Calculated properties

trigonal V6C5, P at infinite dilution; DFT (r2SCAN); heat of solution of P: 0.92 eV; heat of solution of P at saturation: 2.63 eV; change of volume by one atom of P: 10.0 Å³
A15 niobium-germanium [Pm-3n, no. 223], P at infinite dilution; DFT (r2SCAN); heat of solution of P: -2.20 eV; heat of solution of P at saturation: 0.71 eV; change of volume by one atom of P: -3.8 Å³